DFT results

Hf<sub>3</sub>Ti<sub>3</sub>VN<sub>7</sub> (hafnium titanium vanadium nitride) (R3m, #160), Mo substituting for Hf (site 1 of 3), 16.7% Mo doping by r²SCAN -> unit-cell edge length a 3.071 Å, c lattice constant 52.37 Å, mean distance between the dopant and its 6 nearest neighbours 2.187 Å, change in cell volume per atom -1.126 %
wurtzite-stannite ZnCu<sub>2</sub>GeS<sub>4</sub> (Pmn2<sub>1</sub>, #31), Cl substituting for S (site 1 of 3), on 1 of 16 sublattice sites by SOGGA11 -> net spin magnetic moment per cell 0.926 μ_B, maximum site-projected spin moment 0.166 μ_B
K<sub>2</sub>BC<sub>3</sub>N<sub>3</sub>(010) surface (Fdd2, #43), thickness t = 6.6 Å by GGA-PBEsol -> γ<sub>surf</sub> 0.19 J/m2
K<sub>2</sub>HgTe<sub>2</sub> (potassium mercury telluride) (C2/m, #12), (010) surface plane, thickness t = 10.6 Å by r2SCAN+D3(BJ)-ATM -> electron affinity (EA) 2.70 eV
Pd<sub>3</sub>V<sub>2</sub>S<sub>8</sub> (palladium vanadium sulfide) (P-3m1, #164), sheet, 3-layer stack by r2SCAN+D3(BJ) -> electron affinity (EA) 5.49 eV
CaV3O8 (C2/m), (110) surface, 9.3 Å film by r²SCAN -> γ<sub>surf</sub> 1.02 J/m2
TaWMo2C4 (P3m1), (11-20) surface, 5.8 Å film by r²SCAN -> E<sub>vac</sub> − E<sub>F</sub> 4.25 eV
SnCdAsSb (R3m, #160), Zn substituting for Cd, on 1 of 7 sublattice sites by HSE -> substitution energy E<sub>sub</sub> -0.16 eV
K<sub>2</sub>NaBi intermetallic (P6<sub>3</sub>/mmc, #194) by DFT-LDA (remark: doubtful: it includes the strain energy of another functional's geometry) -> formation enthalpy -0.44 eV atom⁻¹
VCo<sub>3</sub> intermetallic (R-3m, #166), (0001) surface plane, thickness t = 19.9 Å by r2SCAN+rVV10 (remark: doubtful: it includes the strain energy of another functional's geometry) -> γ<sub>surf</sub> 1.97 J/m2
Zr<sub>4</sub>AuIn<sub>3</sub> intermetallic (P4/mmm, #123), (110) surface plane, thickness t = 6.6 Å by HSE (remark: doubtful) -> density of states N(E) averaged over approximately E<sub>F</sub> ± 0.2 eV 0.695 states/eV per atom
K<sub>3</sub>Ag<sub>2</sub>AuAs<sub>2</sub> (potassium silver gold arsenide) (C2/m, #12) by PET-OMat-S (machine-learned potential) -> transverse sound velocity v<sub>t</sub> of the polycrystalline aggregate 1.339 km/s, Debye characteristic temperature from elastic data 145.5 K
Ca<sub>3</sub>MgMo<sub>4</sub>O<sub>16</sub> (calcium magnesium molybdenum oxide) (C2, #5) by r²SCAN (remark: doubtful) -> hole conductivity effective mass (directional harmonic mean) 3.734 m_0
Hf<sub>5</sub>NbRu<sub>6</sub> intermetallic (Immm, #71), neutral Ru vacancy (next to 6 Hf and 2 Nb), 24-atom cell, μ<sub>i</sub> = μ<sub>i</sub>(pure element) by HSE (remark: doubtful: it includes the strain energy of another functional's geometry) -> ΔE<sub>f</sub> 2.24 eV
B1 ZnO by r²SCAN -> unit-cell edge length a 4.278 Å; vs experiment: a = 4.275 Å (rocksalt, powder, 298 K, quenched to 1 bar, X-ray diffraction)
Cs<sub>2</sub>SiH<sub>6</sub> (Fm-3m, #225), neutral Cs vacancy, supercell of 36 atoms by GGA-PBEsol (remark: doubtful: the moment doesn't fit the electron count, so bands are partly filled on this k-mesh) -> net spin magnetic moment per cell 0.779 μ_B, maximum site-projected spin moment 0.023 μ_B
Hf2Ta3Nb3C8 (C2/m), N substituting for C (next to 1 Hf, 2 Nb and 3 Ta), 12.5% N by r2SCAN+SOC -> density of states N(E) averaged over approximately E<sub>F</sub> ± 0.4 eV 0.280 states/eV per atom
CdCaOS (Pmm2, #25) by DD-RSH-CAM -> theoretical VBM–CBM gap 1.73 eV
Y<sub>2</sub>ScAu intermetallic (Imm2, #44), (010) surface plane, thickness t = 10.2 Å by GGA-PBEsol -> density of states N(E) averaged over approximately E<sub>F</sub> ± 0.2 eV 1.579 states/eV per atom
CaY<sub>3</sub> intermetallic (P-6m2, #187) by GGA-PBEsol -> average volume per atom 33.0 Å^3/atom
PdCu<sub>4</sub>Zn<sub>5</sub> intermetallic, (110) film, around 8 angstroms thick, outermost zinc swapped out for magnesium by WC (remark: doubtful) -> density of states N(E) averaged over approximately E<sub>F</sub> ± 0.2 eV 0.371 states/eV per atom
ordered Sc<sub>3</sub>AsSe<sub>0.5</sub>S<sub>0.5</sub> (Pm, #6) by r²SCAN -> average volume per atom 21.1 Å^3/atom
HfTaSi (hafnium tantalum silicide) (I4/mmm, #139), (001) surface plane, thickness t = 21.7 Å by WC (remark: doubtful: it includes the strain energy of another functional's geometry) -> γ<sub>surf</sub> 2.10 J/m2
Mg<sub>2</sub>Sc<sub>6</sub>N (magnesium scandium nitride) (Fm-3m, #225), (111) surface plane, thickness t = 5.2 Å by GGA-PBEsol -> density of states N(E) averaged over approximately E<sub>F</sub> ± 0.2 eV 1.712 states/eV per atom